{"compound": "Tl2PtCl4Br2", "space_group": "No. 139", "system": "Bi-on-Pt substitution (Bi_Pt), 1/4 substitution", "method": "r2SCAN+rVV10", "remark": "doubtful: it includes the strain energy of another functional's geometry", "energy of substitution [eV]": -0.60}
{"compound": "BaMgO2", "space_group": "No. 62", "method": "HISS+SOC", "calculated Eg (direct) [eV]": 5.570}
{"compound": "Sc3AsSe", "space_group": "P21/m", "method": "HSE06", "calculated electronic band gap [eV]": 0.00}
{"compound": "Sc3SnO", "space_group": "No. 127", "system": "(100) slab, 6.2 Å thick film", "method": "r2SCAN+rVV10", "average DOS within approximately ±0.2 eV of the Fermi level [states/eV per atom]": 0.886}
{"compound": "Y8C4Bi", "space_group": "No. 12", "system": "neutral vacant C site (Va_C) (site 1 of 2), supercell of 26 atoms", "method": "vdW-DF", "average DOS within approximately ±0.4 eV of the Fermi level [states/eV per atom]": 0.825}
{"compound": "SrAuCuSi2", "space_group": "I-4m2", "system": "Zn substituting for Cu, 1 in 5", "method": "PBEsol", "average DOS within approximately ±0.4 eV of the Fermi level [states/eV per atom]": 0.301}
{"compound": "V4MoIr5", "space_group": "No. 123", "system": "(101) slab, 8.1 Å thick film", "method": "PBEsol", "surface energy γ [J/m²]": 3.23}
{"compound": "Pt3GeBi5", "space_group": "No. 157", "system": "(10-10) slab, 5.7 Å thick film", "method": "PET-OMAD-S (machine-learned potential)", "surface energy γ [J/m²]": 0.70}
{"compound": "In2AlP3", "space_group": "No. 36", "system": "(110) slab, 8.0 Å thick film", "method": "HSE06", "mean NN distance [Å]": 2.416, "film thickness t from the outermost nuclear positions [Å]": 7.587, "shortest interatomic distance [Å]": 2.303}
{"compound": "ceria (CeO2)", "space_group": "Fm-3m", "system": "C substituting for O, 6.25% C", "observed": "undoped CeO2 (Fm-3m): band gap 3.2 eV (bulk)", "method": "HSEsol", "remark": "doubtful", "calculated largest gap near EF [eV]": 0.987}
{"compound": "RhNiCu2", "space_group": "No. 12", "system": "(010) slab, 3.8 Å thick film", "method": "r2SCAN", "remark": "doubtful", "surface energy γ [J/m²]": 2.10}
{"compound": "CsIF6", "space_group": "R-3", "system": "(11-20) surface, 16.2 Å film", "method": "HISS", "calculated Eg (direct) [eV]": 6.234}
{"compound": "KBaSb", "space_group": "P63/mmc", "system": "(11-20) surface, 8.9 Å film", "method": "MS2", "valence band maximum below the vacuum level [eV]": 2.80}
{"compound": "ScIrGa", "space_group": "Pnma", "method": "HSE06", "average DOS within approximately ±0.4 eV of the Fermi level [states/eV per atom]": 0.414}
{"compound": "MnGe4Se5", "space_group": "No. 79", "system": "(110) slab, 12.3 Å thick film", "method": "PBEsol", "mean NN distance [Å]": 2.586, "film thickness t from the outermost nuclear positions [Å]": 10.80, "shortest interatomic distance [Å]": 2.524}
{"compound": "ordered In0.875Ga0.125Se0.5S0.5", "space_group": "No. 156", "system": "Sb-on-S substitution (Sb_S) (site 2 of 4), 1/12 substitution", "method": "r2SCAN+rVV10", "energy of substitution [eV]": 2.50}
{"compound": "Ti3Ta4SiC4", "space_group": "P3m1", "system": "neutral Si-on-C antisite (site 2 of 4), 48-atom cell", "method": "r2SCAN+SOC", "average DOS within approximately ±0.4 eV of the Fermi level [states/eV per atom]": 0.457}
{"compound": "La4Cu2O", "space_group": "No. 139", "system": "(100) slab, 12.3 Å thick film", "method": "BLYP", "remark": "doubtful: it includes the strain energy of another functional's geometry", "surface energy γ [J/m²]": 0.76}
{"compound": "Ca2CdSbBi", "space_group": "No. 36", "system": "(100) slab, 9.3 Å thick film", "method": "PBEsol", "surface energy γ [J/m²]": 0.81}
{"compound": "SrAu2AgZn2", "space_group": "No. 164", "method": "HISS+SOC", "average DOS within approximately ±0.2 eV of the Fermi level [states/eV per atom]": 0.295}
{"compound": "Ti7Nb3Ga3Sb3", "space_group": "No. 189", "system": "neutral vacant Sb site (Va_Sb), 32-atom simulation cell, with respect to the elemental phases", "method": "r2SCAN", "E_f [eV]": 3.62}
{"compound": "CaMg14Hf", "space_group": "P-6m2", "system": "neutral Mg vacancy (next to 12 Mg), 32-atom cell, from the pure elements", "method": "BEEF-vdW", "remark": "doubtful: it includes the strain energy of another functional's geometry", "E_f [eV]": 0.83}
{"compound": "RaMnSbF", "space_group": "P4/nmm", "system": "(100) surface, 4.5 Å film", "method": "HSE06", "remark": "not the ground state", "vacuum work function [eV]": 3.23}
{"compound": "Zr2IrNiGe4", "space_group": "No. 6", "method": "PBEsol", "calculated electronic band gap [eV]": 0.00}
{"compound": "I10La6Os", "space_group": "#2", "system": "neutral Os antisite on the I site (site 4 of 5), simulation box of 34 atoms", "method": "r2SCAN", "total spin moment ms of the cell [Bohr magnetons]": 1, "maximum spin magnetic moment on a single atom [Bohr magnetons]": 0.076}
{"compound": "Ni5Cu3In4", "space_group": "No. 156", "system": "Pb-on-In substitution (Pb_In) (next to 3 Cu, 3 In and 8 Ni), 1/12 substitution", "method": "PBEsol", "energy of substitution [eV]": 0.97}
{"compound": "M'-type LuTaO4", "system": "Cr-on-Lu substitution (Cr_Lu), 1/4 substitution", "method": "PBEsol", "unit-cell parameter a [Å]": 4.884, "unit cell dimension b [Å]": 5.658, "c-axis lattice parameter [Å]": 5.157, "average bond length at the dopant site (8 nearest neighbors) [Å]": 2.312, "per-atom volume change ΔV/V0 [%]": 1.067}
{"compound": "MoRu2Ni", "space_group": "No. 44", "system": "(100) slab, 6.8 Å thick film", "method": "HSE06", "calculated electronic band gap [eV]": 0.00}
{"compound": "BaTeS3", "space_group": "No. 62", "system": "(001) slab, 16.5 Å thick film", "method": "SG4", "electron affinity χ [eV]": 2.83}
{"compound": "In6P5As", "space_group": "No. 25", "system": "Zn-on-In substitution (Zn_In) (site 4 of 4), 1/12 substitution", "method": "PBEsol", "energy of substitution [eV]": 0.55}
{"compound": "VCdI4", "space_group": "No. 12", "system": "2D sheet, 2-layer slab", "method": "HSE12s", "valence band maximum below the vacuum level [eV]": 6.62}
{"compound": "Ti3Ta2NbRu6", "space_group": "No. 99", "system": "neutral Ru on the Ti site (Ru_Ti) (site 3 of 3), supercell of 24 atoms", "method": "PBEsol", "average DOS within approximately ±0.4 eV of the Fermi level [states/eV per atom]": 0.887}